DFT results

HfZrO4 [I41/a], neutral Zr vacancy, 24-atom cell, from the pure elements by DFT-PBE -> formation enthalpy 15.83 eV
Bi₅SbTe₉ [Cm], freestanding sheet, 2 monolayers by DFT (LDA) -> E_vac − E_VBM 5.16 eV
WSnTe2Se2 [P-1] by DFT-r2SCAN -> cell volume per atom 29.4 A^3/atom
MgSnAs2 [R3m], (11-20) surface, 8.7 Å film by DFT-PBE -> mean nearest-neighbour (NN) spacing 2.580 angstrom, extent of the slab's atomic coordinates along the surface normal 7.432 angstrom, shortest interatomic distance 2.513 angstrom
ordered Hf₀.₅Zr₀.₅ [P6̄m2], substitutional niobium on the zirconium site, doped at 1 in 18, biaxially strained by -3% in the (0001) plane by DFT-PBEsol -> unit-cell parameter a 3.076 angstrom, unit-cell parameter c 5.160 angstrom, average of the 12 shortest interatomic distances from the doping site 3.071 angstrom, per-atom volume change ΔV/V0 -0.279 %
YScIn₂N₄ [P4/mmm], neutral nitrogen monovacancy (next to 2 In and 4 Y), 32-atom host supercell, chemical potentials taken from the elemental phases by DFT (LDA) (remark: doubtful: it includes the strain energy of another functional's geometry) -> formation enthalpy 3.02 eV
IrPd₂NiGe₂ (0 0 1) surface [P4̄m2], 6.4 Å thin film by r2SCAN+rVV10 -> workfunction 4.78 eV
K₂WCl₆ (1 1 1) surface [Fm3̄m], 11.5 Å thin film by PET-OMat-S (machine-learned potential) -> surface energy σ 0.04 J/m2
ordered NbS₀.₅Se₁.₅ [P3m1], neutral niobium monovacancy (next to 3 S and 3 Se), 24-atom host supercell, chemical potentials taken from the elemental phases by rev-vdW-DF2 (remark: doubtful: it includes the strain energy of another functional's geometry) -> formation enthalpy 4.64 eV
InSb (1 1 0) surface, 11.5 Å thin film by DFT-r2SCAN -> EA 3.90 eV; vs measured: electron affinity = 4.59 eV (single crystal, (110) face, photoelectric threshold minus gap)
Mo4AlCrN6 [R3] by MS2 -> D(E) averaged from about 0.4 eV below to about 0.4 eV above EF 0.394 states/eV per atom
2H delafossite CuGaO₂ (112̄0) surface, 7.6 Å thin film by DFT-PBE -> E_vac − E_VBM 4.82 eV